DFT results

The (100) surface of BaMnCoP2 in I-4m2 (5.7 Å film) was studied in r2SCAN (remark: doubtful), where its net moment equals 0.66 μB/atom.
Within LDA, YbCu2Si2 (ytterbium copper silicide) in I4/mmm is found to have a density of states within about 0.2 eV of the Fermi level of 0.295 states/eV per atom.
YScAl4N6 in Pm was studied in PBEsol, where its density equals 4.535 g/cm³, its mean distance to the nearest neighbour equals 2.090 Å, its lattice constant a equals 5.260 Å, its lattice constant b equals 3.046 Å, its lattice constant c equals 7.445 Å and its β of the conventional cell equals 90.17 °.
Within r2SCAN+SOC, neutral Pt on the Zn site (5-fold site) in Sr-Pt-Zn-Ga compound Sr2Pt4Zn3Ga in P-4m2 (30-atom host supercell, chemical potentials taken from the elemental phases) (remark: doubtful: it includes the strain energy of another functional's geometry) is found to have a defect formation energy of 0.63 eV.
Within r2SCAN, a neutral Nb vacancy defect in Nb-Au-Ag compound NbAu2Ag in Cm (36-atom host supercell, chemical potentials taken from the elemental phases) is found to have a defect formation energy of 1.26 eV.
Within HSE06, Cs2TlTiBr6 in I4/mmm (remark: doubtful) is found to have a theoretical widest gap near the Fermi level of 2.644 eV.
Au replacing Cu in Ba2CuO4 (barium copper oxide) in I4/mmm (site fraction 1/5) was studied in r2SCAN, where its substitution energy equals 0.44 eV.
the V-Fe compound V2Fe in P-3m1 was studied in PBEsol, where its elastic constant C33 equals 347.3 GPa, its elastic constant C44 equals 134.2 GPa, its Poisson's ratio (Hill average) equals 0.313, its longitudinal speed of sound in a polycrystal equals 7.143 km/s, its transverse speed of sound in a polycrystal equals 3.727 km/s and its elastic Debye temperature equals 546.9 K.
Within HSE06, a neutral Ir vacancy defect (12-fold site) in Sc2Ir5P2 (scandium iridium phosphide) in P4/mmm (36-atom simulation cell) is found to have a density of states within about 0.4 eV of the Fermi level of 0.263 states/eV per atom.
A (10-11)-oriented film of Fe3SnGe (iron tin germanide) (thickness: approx. 8 Å, indexing: ordered cell, substitution: Co for outermost Fe) was studied in HSE06 (remark: doubtful), where its work function equals 4.68 eV.
A sheet of Ga4Se3S in Pmc21 (1 layer) was studied in r2SCAN+D4 (remark: doubtful), where its ionization energy equals 6.18 eV.
The (110) surface of HfZrTi2N4 in P4mm (4.4 Å film) was studied in PET-MAD-S 1.6 (machine-learned potential), where its surface energy equals 1.51 J/m2.
Within PET-OMAD-S (machine-learned potential), In substituting for Zn in AuCu2Zn in P4/mmm (1 in 8) is found to have a substitution energy of 0.50 eV.
Within HSE12, the La-Cd-Ga compound La2Cd3Ga2 in C2/m is found to have a theoretical band gap of 0.00 eV.
Zn replacing Si (site 2 of 2) in two-layer pseudowollastonite (CaSiO3) (site fraction 1/6) was studied in r2SCAN+rVV10 (remark: doubtful: it includes the strain energy of another functional's geometry), where its substitution energy equals 9.02 eV.
the Ta-V-W compound Ta2VW3 in P4/mmm was studied in HSE12s, where its density of states within about 0.2 eV of the Fermi level equals 0.711 states/eV per atom.